Computed values

[rev-vdW-DF2] clean monoclinic HfO2(001), ordered monolayer of the carboxylic acid C7H5F9O2 (R-COOH → RCOO* + H*, R = 1H,1H,2H,2H-perfluorohexyl, H* on a surface anion), surface density 3.79 molecules per nm², 1 in each cell (remark: this kind of calculation missed its lab check; such changes were mostly too negative; the surface may rebuild to a lower form; includes a rearrangement of the surface): work function shift relative to the uncoated surface, from the vacuum potential step in the absence of band bending = -0.04 eV
[HSE06] wurtzite AlN in P63mc, Zr on Al's site next to interstitial N, charge +1, spin 1/2, about C1 symmetry, nucleus: Al with 4 N at 1.79 to 1.86 Å, 1.79 Å from the atom with the most spin (remark: the isotropic part lacks core polarization): principal ²⁷Al hyperfine coupling of smallest magnitude = -11.4 MHz, intermediate-magnitude principal component of A(²⁷Al) = -15.3 MHz, principal ²⁷Al hyperfine coupling of largest magnitude = -15.8 MHz
[rev-vdW-DF2] hexafluorobutadiene adsorbed on bare θ-TaN(0001), ending in Ta, coverage 1.12 per nm², reacted: split into C4F3 (on Ta) and 3 × F (on Ta), 3 C-F bonds opened (remark: the same calculation in r2SCAN+rVV10 missed its lab check; the surface is metastable, as it has a lower form; other products may be lower): reactive chemisorption energy, gas-phase reference (negative = exothermic) = -13.03 eV
[r²SCAN] F_i at the Al3Sc(111)/w-AlN(000-1) (N-terminated) commensurate interface, interfacial solute density of one atom per 1.16 nm², 4:13 surface cells in coincidence at 13.9°, AlN side strained by 3.2% and 3.2% (remark: this method missed its lab check; an idealized interface, with no sites tried inside the AlN; the conductor would break within itself first; the fracture surfaces are metastable): ΔW_sep per solute atom (Rice-Wang), solute on the Al3Sc fracture surface, negative for embrittlement = -0.95 eV, change in ideal work of separation per unit area on solute segregation, solute remaining on the Al3Sc surface = -0.13 J m⁻²
[rev-vdW-DF2] otherwise H-covered Si(110), band of the P-H stretch of PH2 bonded to Ge (2 modes per cell) at the reacting site after the step PH3(g) → PH2* + H* (at two bonded surface atoms (bare Ge and bare Ge)), 1.3 nm² cell (remark: not checked against measurements; the product may have lower forms): absolute IR intensity A per cell (E-field perpendicular to the surface) = 0.3 km/mol
[r²SCAN+rVV10] clean TiN(100), reaction TiCl4 → TiCl3* + Cl* (dissociative adsorption), 1.16 nm² simulation cell (remark: a structure isn't fully relaxed): Bader partial charge of the reacting chlorine atom at the transition state = -0.72 e
[ωB97M-V/SMD//B3LYP-D4 with 12 explicit outer waters] aqueous [Ti(C4H5O6)(OH)2(H2O)2]⁺, octahedral, singlet, ligand bound by 1 alcohol O and 1 alcohol OH, protonated at carboxyl O ×2 and coordinated alcohol O; ligand, in any protonation state: L-tartrate: net IAO charge on the outer-sphere waters = 0.57 e
[r²SCAN on HSE06 geometries] monoclinic Ga2O3, Ca_Ga-Fe_Ga complex, charge -1, spin 5/2, on the Ga site with 6 O at a mean 2.00 Å and the Ga site with 6 O at a mean 2.00 Å, about C1 symmetry, nucleus: O with 3 Ga at 1.85 to 2.11 Å and 1 Fe at 2.08 Å, 2.08 Å from the atom with the most spin: oxygen-17 quadrupole coupling constant (QCC) = -2.78 MHz, spin-up minus spin-down electron count in the atom's Voronoi cell = 0.089 electrons
[r²SCAN+rVV10] Re_2/1T-HfS2 (monolayer), energetically best arrangement flat on the substrate (remark: its magnetic state differs between methods; the flat form isn't level): d_min(Re-Re) in the cluster = 2.47 Å, shortest interatomic distance to S in the surface = 2.29 Å, total Bader charge of the cluster = 0.69 e, total Hirshfeld spin moment of the cluster = 3.1 μ_B, cluster–support adhesion energy, E_adh (gas-phase cluster fixed in the adsorbed geometry as reference, positive for binding) = 5.17 eV
[r²SCAN+rVV10] LiF(100) slab, ligand transfer F* + SOCl2 → Cl* + SOFCl, which hands Cl to a top Li atom (originally bonded to 5 F), in-plane supercell area: 1.18 nm2 (remark: not checked against measurements): pre-reaction adsorption energy, negative for a bound state = -0.44 eV, ΔE (separated reactants → separated products) = 0.24 eV, reaction energy before product desorption, relative to the separated reactants = -0.23 eV, ΔE_des of the gaseous product = 0.47 eV
[rev-vdW-DF2] Cl transfer to the surface (SiHCl3* → SiHCl2* + Cl*) on the Si-terminated TaSi2(10-12) slab with a preadsorbed I layer of 6.5 atoms nm⁻², periodic surface cell of 1.53 square nanometres (remark: this method missed its lab check on clean surfaces' barriers; the surface itself rearranges; the layer rearranges into a higher form than its reference, and a lower one may exist; the search may have missed a lower arrangement of the layer): apparent activation energy relative to the gas-phase reactant = 2.39 eV
[LAK on r²SCAN+rVV10 geometries] 2H-stacked WS2 (P63/mmc) in which nitrogen substitutes for 1% of the sulfur atoms (impurity density 3.7×10²⁰ cm⁻³), layered bulk crystal, periodic neutral dopants, pristine r2SCAN+rVV10 cell, no SOC (remark: not checked against measurements): VBM position above EF = 0.203 eV, EC − EF = 1.321 eV
[HSE06] N on O's site near the interface of amorphous Al2O3 on amorphous In3GaZn2O8, 2.4 Å into the amorphous In3GaZn2O8 from interface 1, at a site bonded to 2 Ga + 1 Zn (remark: one site in one model; a metastable level; the glass itself may hold the carrier; includes a wider rearrangement of the stack; not converged with the cell's size; this method missed its lab check; includes rebonding): mass-weighted distortion ΔQ (+3/+2) = 24.0 amu^½ Å
[HSE06] ZrSiO4 in I41/amd, F on O's site next to interstitial H, charge -1, spin 1/2, about C1 symmetry, nucleus: F with 1 Si at 1.96 Å, 1 H at 2.03 Å and 2 Zr at 2.25 to 2.30 Å, part of the defect, 2.3 Å from the atom with the most spin (remark: in a test radical the isotropic part was over 25% off the all-electron value): ¹⁹F isotropic hfc constant = 8.42 MHz, anisotropic hf coupling A_aniso of ¹⁹F (A∥ = A_iso + 2A_aniso) = 12.7 MHz
[PBE0-D3(BJ)/SMD//B3LYP-D4] aqueous scission of the Si-Si bond in Si(OH)F-Si by F⁻ together with NH4⁺ on the edge of a 10-atom silicon cage terminated with H, a cluster model of Si (100), associative reaction path, 1 M etchant as a preformed complex, 3 added explicit waters (remark: this method missed its lab check; the change with temperature is unreliable): log10 of the Eyring rate constant per bond (s⁻¹) at 80 °C and 1 M preassociated etchant = 6.5
[r²SCAN] cubic CaF2, O_F-V_F complex, charge +1, C2v symmetry, atom: the defect's O, with 4 Ca and 4 F as neighbours: largest eigenvalue of the on-site force-constant matrix (all other atoms held fixed) = 9.00 eV/Å², second-largest eigenvalue of the single-atom Hessian (all other atoms frozen) = 3.36 eV/Å², on-site force constant along the softest direction (all other atoms fixed) = 3.27 eV/Å²